DFT results

HSE06 hybrid DFT run on tetragonal TiAg2 (space group I4/mmm) (remark: doubtful: it includes the strain energy of another functional's geometry) finished: energy relative to the P4/nmm phase = 91.20 meV per atom
DFT (PBEsol) run on tetragonal WRh (space group P4/nmm) finished: ρ = 16.30 g cm⁻³, mean nearest-neighbor separation = 2.673 angstrom, unit-cell parameter a = 3.831 angstrom, c-axis length = 7.960 angstrom, ⟨d_NN⟩ (Rh site, 12-fold coordination) = 2.725 angstrom
r2SCAN meta-GGA run on rhombohedral AgNa2YCl6 (space group R3) finished: lowest optical-branch frequency at the BZ center (negative for an imaginary mode) = 50.31 cm^-1, ε_∞ (isotropic average) = 2.915, isotropically averaged refractive index n(λ → ∞) = 1.707, linear birefringence (e-ray index minus o-ray index) = 0.005
r2SCAN meta-GGA run on AgSnSb (space group F-43m), +0.75% uniaxial strain along [001] finished: strain energy = 0.250 meV per atom, applied uniaxial stress (σ > 0 for tension) = 0.406 GPa
MS2 run on Sn2Si2Ge3C (space group Cmm2) (remark: doubtful: it includes the strain energy of another functional's geometry) finished: formation enthalpy = 0.3 eV/atom
PET-OMat-S (machine-learned potential) run on cubic YScPd2 (space group Fm-3m), fixed YScCu2 cell finished: lowest optical-branch frequency at the BZ center (negative for an imaginary mode) = 77.75 cm^-1
LMBJ run on trigonal MgCd2S3 (space group P-3m1) finished: computed energy gap = 2.3 eV
r2SCAN+rVV10 run on NiSe6IBr (space group P1) (remark: doubtful) finished: CBM effective mass = 0.82 m_e
r2SCAN meta-GGA run on tetragonal ordered Cd0.5Hg0.5Se (space group P-4m2), at 8 GPa finished: computed minimum direct band gap = 0.327 eV
r2SCAN+SOC run on tetragonal TaZnAl (space group P4/nmm) finished: volume per atom = 16 A^3/atom
CAM-B3LYP+SOC run on rhombohedral Al4PAsSb2 (space group R3m) finished: B_0 = 69 GPa
DD-RSH-CAM run on Rb4SeTe (space group R-3m), -2.4% biaxial strain in the (11-20) plane finished: computed energy gap = 3.8 eV
r2SCAN meta-GGA run on orthorhombic RuCoAl (space group Cmcm), -0.8% isotropic strain within the (001) plane (remark: without LO-TO splitting) finished: top zone-centre optical mode = 417 cm^-1
PET-OMat-S (machine-learned potential) run on cubic CsRb2Bi (space group Fm-3m) finished: lowest optical-branch frequency at the BZ center (negative for an imaginary mode) = 26.69 cm^-1
HSE06 hybrid DFT run on Ta3Pd (space group Pm-3n) finished: formation enthalpy = -0.2 eV/atom
DFT-LDA run on rhombohedral BaPtH2 (space group R-3m) finished: computed minimum direct band gap = 1.192 eV